First-principles data

When tetragonal Hf3Ir (space group #121) is calculated with PBEsol, the majority-minus-minority spin polarisation of the current is 0.0 %. When monoclinic NaGeNbO5 (space group #14) is calculated with r2SCAN, the electronic contribution to the dielectric constant is 3.82. When tetragonal BaZn2ThO5 (space group #123) is calculated with r2SCAN, the crystallographic density Dx is 7.80 g/cm3, the decomposition energy ΔEd (compound minus competing phases) is 43 meV per atom and the cohesive energy Ec is 5.52 eV atom⁻¹. We ran r2SCAN+rVV10 on rhombohedral Cs3Tl5 (space group #160) and found that its cell volume per atom is 40.0 Å³ per atom. We ran r2SCAN on ThTl3 (space group Pm-3m) and found that its formation energy per atom is -0.23 eV atom⁻¹. We ran HSE06 on CrMn2P12 (space group C2/c) and found that its calculated band gap is 0.93 eV. We ran r2SCAN on Bi2SeS2 (space group P3m1) and found that its calculated band gap is 1.11 eV. We ran r2SCAN+D4 on monoclinic Zn2(SeO3)Cl2 (space group #14) (remark: without LO-TO splitting) and found that its highest optical phonon frequency at Γ is 831 1/cm.